Calculated properties

RbHSO4 (Pc); r2SCAN shifted to the HSE06 gap; refractive index along the c axis at 589 nm 1.51; refractive index at 589 nm normal to the bc plane 1.52; refractive index for 589 nm light polarised parallel to the b-axis 1.53 [measured: RbHSO4 (rhombic): refractive index = 1.473 (single value listed)]
LaTi2Zn9 (R-3m); DFT-r2SCAN; Vzz at the La nucleus -1.52 ×10²¹ V/m²; asymmetry parameter of the electric field gradient at La 0.00; abs(CQ) for La 7.59 MHz; frequency of the uppermost La NQR line 1.63 MHz; Vzz at the Ti nucleus -0.17 ×10²¹ V/m²; asymmetry parameter of the electric field gradient at Ti 0.00
CuInS5Zn3 (P1); DFT-HSE06; computed band gap 2.2 eV
Ge2VZr2 (P4/mbm); DFT-r2SCAN; Bader volume averaged over Zr sites 15.4 Å3; Bader volume averaged over V sites 15.5 Å3; Bader volume averaged over Ge sites 21.7 Å3
NaLuCu2P2 (P-3m1); DFT-r2SCAN; DOS at the Fermi level 0.11 per eV per atom
Al6PdSc2 (P-3m1); DFT-r2SCAN; stiffness coefficient c11 177 GPa; stiffness coefficient c12 51.6 GPa; stiffness coefficient c13 72.3 GPa; stiffness coefficient c33 127 GPa; stiffness coefficient c44 28.4 GPa; stiffness coefficient c14 -1.4 GPa
Cs3NpS8U3 (R-3m); r2SCAN+rVV10; net spin moment 0.8 μB/atom
Cs5BrCl4 (I4/m); r2SCAN+rVV10; distance to the convex hull 42 meV atom⁻¹; atomisation energy per atom 3.30 eV/atom; density 3.45 g/cm³
Zr6CoRh (I4/mmm); DFT-r2SCAN; abs. cross section per particle volume (small sphere in water, 400–700 nm) 14 μm²/μm³; abs. cross section per particle volume (small sphere in water, 700–1350 nm) 4.2 μm²/μm³
InPtTi (P-62m); DFT-r2SCAN; Ti 3d electron count per atom (filled states) 2.8; band center ε_3d − EF of occupied Ti states -1.92 eV; Pt 5d electron count per atom (filled states) 8.9; band center ε_5d − EF of occupied Pt states -3.85 eV; In 5s electron count per atom (filled states) 1.1; band center ε_5s − EF of occupied In states -6.65 eV
GaMg5Sn6 (Cmmm); DFT-r2SCAN; DOS at the Fermi level 0.38 per eV per atom
β-Al2Te3 (P21/c); r2SCAN+rVV10; Bader volume averaged over Al sites 8.4 Å3; Bader volume averaged over Te sites 49.8 Å3
BaCuPaS4 (P21/m); DFT-r2SCAN; hole effective mass along [010] 0.31 mₑ; m* of holes at 6° from the a-axis 1.4 mₑ; mh* (6° from c*) 13 mₑ
Al3Sb3Zr10 (P-62m); DFT-r2SCAN; interband part of Im ε(ω) at a photon energy of 3 eV 11; interband part of Im ε(ω) at a photon energy of 5 eV 10
Cm2H4Se (R-3m); DFT-r2SCAN; electron mass m* in the basal (ab) plane 1.7 mₑ; electron effective mass along c 2.2 mₑ
CaCrO8P2 (C2/m); r2SCAN+U; abs(CQ) for Cr 26.2 MHz; frequency of the uppermost Cr NQR line 13.6 MHz; Vzz at the P nucleus -3.02 ×10²¹ V/m²; asymmetry parameter of the electric field gradient at P 0.60